[r²SCAN+rVV10] bare m-HfO2(-111) with adsorbed H2Se, molecular adsorption, coverage 0.76 nm⁻² (remark: at best metastable, as a reacted form is lower in r2SCAN+rVV10): minimum Se-Hf distance between adsorbate Se and surface Hf = 3.08 Å, largest-magnitude change in Se-H bond length on adsorption (signed) = 0.032 Å